DFT results

GGA-PBEsol run on clean Si(001)-(2×1) surface, band of the wag of SiH2 bonded to Ge and Si (mixed with the twist of SiH2 bonded to Ge and Si; one mode per cell) at the reacting site after the step Si2H6(g) → Si2H5* + H* (at the two atoms of one dimer (bare Si and bare Ge)), in-plane cell area of 2.4 nm² (remark: not checked against measurements; the product may have lower forms) finished: I_IR per cell (E ⊥ surface) = 2.1 km/mol
GGA-PBEsol run on amorphous SiO2 with 4.1 OH per nm², band of the Hf-Cl stretch of Cl bonded to Hf (mixed with the torsion of OH bonded to Si; one mode per cell) at the reacting site before the step O-H* + O-HfCl3* → (O)2HfCl2* + HCl (earlier: HfCl4 binds at O-H and loses Cl as HCl), 1.5 nm² cell (remark: not checked against measurements; one small patch, and a learned potential made the glass; less sure, as it couples to atoms that were held) finished: I_IR per cell (E ⊥ surface) = 18 km/mol
GGA-PBEsol run on β-Si3N4(0001) with 6.0 OH and 6.0 NH per nm², band of the bend of NH bonded to two Si (mixed with the torsion of OH bonded to Si; bend of OH bonded to Si; the lower in wavenumber of 2 such; 9 modes per cell), 1.5 nm² cell (remark: not checked against measurements; rough, from few k-points) finished: IR intensity per cell summed over both in-plane directions = 610 km/mol
GGA-PBEsol run on hydroxylated (-111)-oriented monoclinic HfO2 surface with 2.3 × 10¹⁴ terminal and 2.3 × 10¹⁴ bridging OH per cm², band of the bend of OH bonded to two Hf (the 2nd highest in wavenumber of 3 such; one mode per cell) at the reacting site after the step OH* + EtSH → SEt* + H2O, in-plane cell area of 1.3 nm² (remark: not checked against measurements; the product may have lower forms; rough, from few k-points) finished: IR intensity per cell summed over both in-plane directions = 140 km/mol
GGA-PBEsol run on hydroxylated α-Al2O3(0001), with 15.3 bridging OH per nm², band of the O-H stretch of weakly hydrogen-bonded OH bonded to two Al and Hf (2 modes per cell) at the reacting site after the step O-H* + O-HfCl3* → (O)2HfCl2* + HCl (earlier: HfCl4 binds at O-H and loses Cl as HCl), 1.4 nm² cell (remark: not checked against measurements; the product may have lower forms) finished: I_IR per cell (E ⊥ surface) = 51 km/mol
r2SCAN+rVV10 run on (111) face of germanium with one chlorine atom chemisorbed on each outermost atom, band of the Ge-Cl stretch of Cl bonded to Ge (mixed with the motion of the slab's own bonds; 9 modes per cell), in-plane cell area of 1.2 nm² (remark: not checked against measurements; this method's intensities are noisy on Si and Ge, and weak ones by twofold or more) finished: I_IR per cell (E ⊥ surface) = 50 km/mol